Calculated properties

Ti on the Hf site in polar orthorhombic hafnia in Pca2$_1$, no. 29 (charge +2, spin 1, about C1 symmetry, nucleus: Ti with 7 O at 1.91 to 2.25 Å, part of the defect, 2.25 Å from the atom with the most spin) was studied in PBEsol on HSE06 geometries (remark: a lower, rearranged state exists; the electron may be partly the host's own), where its spin-up minus spin-down electron count in the atom's Voronoi cell equals -0.040 electrons.